Computed values

B2GP-PLYP-D3(BJ)//ωB97X-D3(BJ) run on O⁺ fragment ion production via e⁻ + GaOBr → GaBr + O⁺ + 2e⁻ in the gas phase (remark: not checked against measurements) finished: thermodynamic energy threshold E_thr at 0 K = 16.84 eV
r2SCAN-D4//ωB97X-D3(BJ) run on gas-phase reaction e + Ge(OH)3 → OH⁺ + Ge(OH)2 + 2e (remark: not checked against measurements) finished: thermodynamic energy threshold E_thr at 0 K = 15.16 eV
B2GP-PLYP-D3(BJ)//ωB97X-D3(BJ) run on gas-phase dissociative ionization e⁻ + Mg(OH)(OMe) → Mg(OH) + OCH3⁺ (rearranged) + 2 e⁻ (remark: not checked against measurements) finished: thermodynamic energy threshold E_thr at 0 K = 11.22 eV
B2GP-PLYP-D3(BJ)//ωB97X-D3(BJ) run on the gas-phase dissociative electron attachment e⁻ + CH2FCH2 → CH2FCH + H⁻, parent molecule: 2-fluoroethyl radical (remark: not checked against measurements; a ground state's spin is unsure) finished: thermodynamic energy threshold E_thr at 0 K = 4.08 eV
r2SCAN-D4//ωB97X-D3(BJ) run on Ru(CO)3⁺ formation from gas-phase RuCl(CO)3 (e⁻ + RuCl(CO)3 → Ru(CO)3⁺ + Cl + 2e⁻) (remark: not checked against measurements) finished: thermodynamic energy threshold E_thr at 0 K = 11.18 eV
ωB97M-V//ωB97X-D3(BJ) run on gas-phase dissociative ionization e⁻ + Zn(iPr)2 → Zn(iPr)⁺ + iPr + 2 e⁻ (remark: not checked against measurements) finished: thermodynamic energy threshold E_thr at 0 K = 9.28 eV
ωB97M-V//ωB97X-D3(BJ) run on the gas-phase dissociative ionization e⁻ + SO → S + O⁺ + 2 e⁻ (remark: not checked against measurements; unsure, as CCSD(T) disagrees) finished: thermodynamic energy threshold E_thr at 0 K = 19.19 eV
CCSD(T)//ωB97X-D3(BJ) run on gas-phase dissociative electron attachment e⁻ + TaMe3 → TaMe2⁻ + CH3 (remark: not checked against measurements; a ground state's spin is unsure) finished: thermodynamic energy threshold E_thr at 0 K = 2.47 eV
PBE0-D3(BJ)//ωB97X-D3(BJ) run on the gas-phase ion-pair formation e⁻ + WOF4(AsH3) → WF4(AsH3)⁺ + O⁻ + e⁻ (remark: not checked against measurements) finished: thermodynamic energy threshold E_thr at 0 K = 13.27 eV
CCSD(T)//ωB97X-D3(BJ) run on dissociative electron attachment to gas-phase IrO(OH)2 yielding Ir(OH)2⁻ + O (remark: not checked against measurements) finished: thermodynamic energy threshold E_thr at 0 K = 2.80 eV
r2SCAN-D4//ωB97X-D3(BJ) run on gas-phase dissociative ionization e⁻ + BH2Ph → BHPh + H⁺ + 2 e⁻ (remark: not checked against measurements) finished: thermodynamic energy threshold E_thr at 0 K = 17.90 eV
ωB97M-V//ωB97X-D3(BJ) run on the gas-phase dissociative ionization e⁻ + SnF(NH2)2 → Sn(NH2)2 + F⁺ + 2 e⁻ (remark: not checked against measurements) finished: thermodynamic energy threshold E_thr at 0 K = 20.56 eV